formula; symmetry; system; functional; remark; E_f [eV]
Zn6S5Se; C2, monoclinic; neutral Se self-interstitial (Se_i), 36-atom cell, from the pure elements; DFT (LDA); doubtful: it includes the strain energy of another functional's geometry; 2.0
Ba2CaBiO6; R-3; neutral O vacancy, 30-atom cell, from the pure elements; DFT (PBEsol); -; -0.5
BiSb5Se2Te7; P3m1, trigonal; neutral missing Sb atom (VSb) (site 5 of 5), 45-atom cell, from the pure elements; BEEF-vdW; doubtful: it includes the strain energy of another functional's geometry; 1.2
Ga4ZnMgO8; R3m, rhombohedral; neutral missing Ga atom (VGa) (6-fold site), 56-atom cell, from the pure elements; PET-OMat-S (machine-learned potential); -; 8.3
Zn5NiPd; P4/mmm, tetragonal; neutral missing Ni atom (VNi), 28-atom cell, from the pure elements; DFT (PBEsol); -; 0.6
SnCuBa; P63/mmc, hexagonal; neutral Sn self-interstitial (Sn_i), 24-atom cell, from the pure elements; PET-MAD-S 1.6 (machine-learned potential); doubtful: a label or description may not fit the structure that was computed; -0.5
Mg3In; P63/mmc; neutral Mg vacancy, 24-atom cell, In-rich; DFT (r2SCAN); -; 0.4
ZrCs2Cl4Br2; C2/m, monoclinic; neutral missing Br atom (VBr), 36-atom cell, from the pure elements; DFT (r2SCAN); -; 3.5
InNH5OF4; P-1, triclinic; neutral missing H atom (VH) (site 2 of 5), 24-atom cell, from the pure elements; DFT (r2SCAN); -; 3.4
W2SnS4Se2; -; neutral W vacancy (next to 3 S and 3 Se) in a sheet, 27-atom cell, from the pure elements; DFT (PBEsol); -; 4.6
Sc3PdAg3O8; C2/m; neutral Sc vacancy (site 2 of 2), 30-atom cell, from the pure elements; DFT (r2SCAN); -; 12.8
Al2BAs3; I-4m2, tetragonal; neutral missing B atom (VB), 30-atom cell, from the pure elements; DFT (PBEsol); -; 1.0
iron platinum; Pmma, orthorhombic; neutral missing Pt atom (VPt), 32-atom cell, Fe-rich; DFT (r2SCAN); -; 1.6
BiSc4Sb2; I-42d, tetragonal; neutral missing Sb atom (VSb), 28-atom cell, from the pure elements; SOGGA; doubtful: it includes the strain energy of another functional's geometry; 3.8
Sn2GeSi9; Pmm2, orthorhombic; neutral missing Si atom (VSi) (site 5 of 9), 48-atom cell, from the pure elements; MS-PBEl; doubtful: it includes the strain energy of another functional's geometry; 3.4
InAg2Au3; Pmmn, orthorhombic; neutral Au on the Ag site (AuAg), 24-atom cell, from the pure elements; r2SCAN+D3(BJ); doubtful: it includes the strain energy of another functional's geometry; -0.1
lanthanum polonide; Fm-3m, cubic; neutral Po self-interstitial (Po_i), 32-atom cell, Po-rich; BEEF-vdW; doubtful: it includes the strain energy of another functional's geometry; 1.5
ZnCd3STe3; Amm2, orthorhombic; neutral Zn on the Cd site (ZnCd) (next to 1 S and 3 Te), 32-atom cell, from the pure elements; PET-OMat-S (machine-learned potential); -; 0.0
Ti2SiN; P63/mmc, hexagonal; neutral missing Ti atom (VTi), 32-atom cell, from the pure elements; PET-MAD-S 1.6 (machine-learned potential); -; 3.0
AgCu9; P4/m; neutral Cu vacancy (next to 12 Cu), 30-atom cell, Cu-rich; PET-MAD-S 1.6 (machine-learned potential); -; 1.3
Ir7Ti4Ge6; Im-3m, cubic; neutral Ge on the Ir site (GeIr) (6-fold site), 34-atom cell, from the pure elements; DFT (PBEsol); -; 4.6
Sn2MnZr6; P-62m, hexagonal; neutral Mn on the Sn site (MnSn), 27-atom cell, from the pure elements; DFT (PBEsol); -; 2.5
AlNiPdHf; P-6m2, hexagonal; neutral Al on the Pd site (AlPd), 32-atom cell, from the pure elements; PET-OMat-S (machine-learned potential); -; 0.9
Ru5VSc4; P4/mmm, tetragonal; neutral Ru on the vanadium site (Ru_V), 40-atom cell, from the pure elements; hybrid DFT (HSE06); doubtful: it includes the strain energy of another functional's geometry; 2.3
HfTa2C2; Immm; neutral Ta-on-Hf antisite, 35-atom cell, from the pure elements; DFT (LDA); doubtful: it includes the strain energy of another functional's geometry; 0.9
dolomite-type CoCaC2O6; -; neutral missing Co atom (VCo), 40-atom cell, from the pure elements; r2SCAN+rVV10; -; 3.8
Cd6SSe4Te; Cm; neutral Te-on-Se antisite (site 1 of 4), 36-atom cell, from the pure elements; DFT (PBEsol); -; 0.5
CuCoSr2P2; P-6m2, hexagonal; neutral missing P atom (VP) (next to 3 Cu), 24-atom cell, from the pure elements; hybrid DFT (HSE06); doubtful: it includes the strain energy of another functional's geometry; 2.6
PtFe8; I4/mmm, tetragonal; neutral Pt on the Fe site (PtFe) (next to 13 Fe and 1 Pt), 27-atom cell, Fe-rich; AM05; doubtful: it includes the strain energy of another functional's geometry; -0.6
TaYGe; I4/mmm, tetragonal; neutral Ge on the Ta site (GeTa), 30-atom cell, from the pure elements; PET-OMAD-S (machine-learned potential); -; 0.0
Hf3Co2Si4; C2/m, monoclinic; neutral missing Co atom (VCo), 27-atom cell, from the pure elements; DFT (r2SCAN); -; 1.3
Pt3S2Se2Te2; P3m1, trigonal; neutral Pt on the Te site (PtTe) (site 2 of 2), 36-atom cell, from the pure elements; MACE-MPA-0 (machine-learned potential); doubtful: it includes the strain energy of another functional's geometry; 1.3